With PET-OMAD-S (machine-learned potential), we obtain for SnSb2Te4 (space group I-4m2, #119) (-2% [001] uniaxial strain) an E(ε) − E(0) of 4.264 meV per atom and a uniaxial stress (+ tensile, − compressive) of -2.192 GPa.